{"compound": "baddeleyite (zirconia)", "system": "Cl–vacancy complex (ClO–VO), charge 0, spin 1/2, on the O site with 3 Zr at a mean 2.09 Å and the O site with 3 Zr at a mean 2.09 Å, about C1 symmetry, nucleus: O with 4 Zr at 2.11 to 2.29 Å, 2.11 Å from the atom with the most spin", "method": "DFT-HSE06", "¹⁷O Fermi contact term [MHz]": 0.31, "uniaxial hyperfine constant b of the oxygen-17 nucleus (A∥ = a + 2b) [MHz]": -6.82, "¹⁷O quadrupolar coupling constant CQ [MHz]": -0.39, "EFG asymmetry (Vxx − Vyy)/Vzz": 0.43, "local spin population from Voronoi analysis [electrons]": 0.074, "p-orbital spin population in the atom's PAW sphere [electrons]": 0.017}
{"compound": "HfO2", "space_group": "Pca21", "system": "Sr on Hf's site next to Sr on Hf's site, charge 0, spin 1, about C1 symmetry, nucleus: O with 1 O at 2.07 Å, 2 Hf at 2.10 to 2.11 Å and 1 Sr at 2.32 Å, with the most spin", "method": "PBEsol on HSE06 geometries", "remark": "the electron may be partly the host's own", "¹⁷O Fermi contact term [MHz]": -19.3, "uniaxial hyperfine constant b of the oxygen-17 nucleus (A∥ = a + 2b) [MHz]": -40.4, "¹⁷O quadrupolar coupling constant CQ [MHz]": -7.67, "local spin population from Voronoi analysis [electrons]": 0.518}
{"compound": "sapphire (alumina)", "system": "Y–Zr complex (YAl–ZrAl), charge -1, spin 1, about C1 symmetry, nucleus: O with 2 Al at 1.73 to 1.81 Å, 1 Y at 2.10 Å and 1 Zr at 2.14 Å, 2.14 Å from the atom with the most spin", "method": "DD-PBE0 on HSE06 geometries", "¹⁷O Fermi contact term [MHz]": 3.27, "uniaxial hyperfine constant b of the oxygen-17 nucleus (A∥ = a + 2b) [MHz]": 1.55, "¹⁷O quadrupolar coupling constant CQ [MHz]": -2.58, "local spin population from Voronoi analysis [electrons]": 0.082}
{"compound": "hafnium silicate (HfSiO4)", "space_group": "I4_1/amd", "system": "P–vacancy complex (PSi–VHf), charge 0, spin 1/2, about C1 symmetry, nucleus: O with 1 Si at 1.70 Å and 1 Hf at 2.36 Å, with the most spin", "method": "DFT-HSE06", "remark": "this charge is never the stable one", "¹⁷O Fermi contact term [MHz]": -39.7, "uniaxial hyperfine constant b of the oxygen-17 nucleus (A∥ = a + 2b) [MHz]": -131, "¹⁷O quadrupolar coupling constant CQ [MHz]": -14.8, "EFG asymmetry (Vxx − Vyy)/Vzz": 0.36, "local spin population from Voronoi analysis [electrons]": 0.888, "local s-channel spin population (PAW-sphere projection) [electrons]": 0.011}
{"compound": "IGZO (InGaZnO4)", "space_group": "P2/m", "system": "Li–Zn complex (LiZn–ZnGa), Ga and Zn ordered in rows, charge -1, spin 1/2, about C1 symmetry, nucleus: O with 1 Li at 1.95 Å and 3 In at 2.12 to 2.14 Å, 2.81 Å from the atom with the most spin", "method": "PBEsol on HSE06 geometries", "¹⁷O Fermi contact term [MHz]": -5.93, "uniaxial hyperfine constant b of the oxygen-17 nucleus (A∥ = a + 2b) [MHz]": -9.51, "¹⁷O quadrupolar coupling constant CQ [MHz]": 2.53, "local spin population from Voronoi analysis [electrons]": 0.059}
{"compound": "beta-Ga2O3", "space_group": "C2/m", "system": "In on Ga's site next to interstitial O, charge -1, spin 1/2, on the Ga site with 6 O at a mean 2.00 Å, about C1 symmetry, nucleus: O with 3 Ga at 1.86 to 1.92 Å, 2.15 Å from the atom with the most spin", "method": "DD-PBE0 on HSE06 geometries", "remark": "this charge is never the stable one", "¹⁷O Fermi contact term [MHz]": -58.2, "uniaxial hyperfine constant b of the oxygen-17 nucleus (A∥ = a + 2b) [MHz]": -29.3, "¹⁷O quadrupolar coupling constant CQ [MHz]": 3.93, "local spin population from Voronoi analysis [electrons]": 0.162}
{"compound": "HZO (HfZrO4)", "space_group": "Pc", "system": "W substitutional on Hf (WHf), polar orthorhombic phase, Hf and Zr in alternate (001) planes, charge +1, spin 1/2, about C1 symmetry, nucleus: O with 1 W at 2.00 Å, 2 Zr at 2.16 to 2.27 Å and 1 Hf at 2.37 Å, 2.0 Å from the atom with the most spin", "method": "DFT-HSE06", "¹⁷O Fermi contact term [MHz]": 2.01, "uniaxial hyperfine constant b of the oxygen-17 nucleus (A∥ = a + 2b) [MHz]": -4.25, "¹⁷O quadrupolar coupling constant CQ [MHz]": -2.77, "EFG asymmetry (Vxx − Vyy)/Vzz": 0.83, "local spin population from Voronoi analysis [electrons]": 0.025, "p-orbital spin population in the atom's PAW sphere [electrons]": 0.002}